First-principles data

an N dangling bond (backed by two Si) near the interface of Si3N4 on GaN(1-100) (3.4 Å into the amorphous Si3N4 from interface 2, total charge 0, reaction: N• + H2 → N-H + H) was studied in LC-ωPBE (remark: one path at one site in one model; not checked against measurements), where its ΔE of reaction, isolated reactants to isolated products equals -0.45 eV.